Calculated properties

Task: estimate the TASK result for Na2CuTaS4 in I-42m (remark: doubtful).
Answer: electron effective mass m* 0.76 m0

Task: estimate the GGA-PBEsol result for Hg2 Mg2 Se1 Te3 in P-4m2.
Answer: electron effective mass m* 0.06 m0

Task: estimate the GAM result for Al2 Cu1 Na1 O4 in R-3m ((1,1) superlattice).
Answer: electron effective mass m* 0.55 m0

Q: What does PBEsol+D3(BJ) give for Al1 Cs2 H5 in P4/mmm?
A: The electron effective mass m* is 0.51 m0.

Task: estimate the r²SCAN result for LaInTe2 in Amm2.
Answer: electron effective mass m* 0.14 m0

Task: estimate the LDA result for Cl1 F2 Na3 in P-3m1.
Answer: electron effective mass m* 0.50 m0

Q: What does HSE06+D3(BJ) give for O2 S2 Sb4 Se1 Te1 in Cm?
A: The electron effective mass m* is 0.21 m0.

Task: estimate the r²SCAN result for F2 O3 Sr4 in C2/m.
Answer: electron effective mass m* 0.51 m0

Task: estimate the GGA-PBEsol result for Cd1 I4 Na2 in Cmmm (remark: doubtful).
Answer: electron effective mass m* 0.34 m0

Task: estimate the r2SCAN+rVV10 result for Al1 Se3 Sn1 in P-31m.
Answer: electron effective mass m* 0.14 m0

Task: estimate the GGA-PBEsol result for Al5 As3 In1 Sb3 in P3m1.
Answer: electron effective mass m* 0.08 m0

Task: estimate the LDA result for KNa2SbO4 in I-42m.
Answer: electron effective mass m* 0.46 m0

Q: What does r²SCAN give for S3 Se1 Te1 Zn5 in P1?
A: The electron effective mass m* is 0.16 m0.

Q: What does EV93 give for Br3 Cl1 Cs2 Hg1 in Cm?
A: The electron effective mass m* is 0.44 m0.

Task: estimate the HSE03 result for In4AlP5 in Imm2.
Answer: electron effective mass m* 0.11 m0

Task: estimate the GGA-PBEsol result for S4 Sn1 Zn2 in I-4.
Answer: electron effective mass m* 0.19 m0

Task: estimate the TASK result for Ge1 Li2 S4 Th1 in P2/m.
Answer: electron effective mass m* 0.94 m0

Task: estimate the r²SCAN result for Cr1 H5 Rb2 in P4/mmm (remark: not the ground state; doubtful).
Answer: electron effective mass m* 0.77 m0

Task: estimate the GGA-PBEsol result for Ba2Nb2O7 in C2/m (remark: doubtful).
Answer: electron effective mass m* 0.59 m0

Task: estimate the rVV10 result for NiSiS3 in C2/m.
Answer: electron effective mass m* 0.62 m0

Task: estimate the r2SCAN+D4 result for CaAgCl3 in P-31m.
Answer: electron effective mass m* 0.62 m0

Task: estimate the HSE result for kesterite Ag2ZnSnTe4.
Answer: electron effective mass m* 0.09 m0

Q: What does GGA-PBEsol give for NaLi3Cl3Br in Pm-3m?
A: The electron effective mass m* is 0.41 m0.

Q: What does rVV10 give for Br5 Ca2 Cd1 I1 in Cm?
A: The electron effective mass m* is 0.32 m0.

Task: estimate the AM05 result for Br4 Cu2 Zn1 in P-42m.
Answer: electron effective mass m* 0.26 m0

Q: What does mTASK give for ScTaO4 in P21/c?
A: The electron effective mass m* is 0.72 m0.

Q: What does mTASK give for KAgSnF6 in P312?
A: The electron effective mass m* is 0.88 m0.

Q: What does r²SCAN give for ordered Rb0.5Na2.5P in P3m1?
A: The electron effective mass m* is 0.13 m0.

Q: What does LDA give for S1 Se2 Sn2 Te1 in Cm?
A: The electron effective mass m* is 0.47 m0.

Q: What does r²SCAN give for Cd3 Hg1 Mg1 Se1 Te4 in Cm?
A: The electron effective mass m* is 0.10 m0.

Q: What does LDA give for Au3TaTe4 in P-43m?
A: The electron effective mass m* is 0.26 m0.

Task: estimate the HISS+SOC result for Be2Si2BiSb3 in C2.
Answer: electron effective mass m* 0.35 m0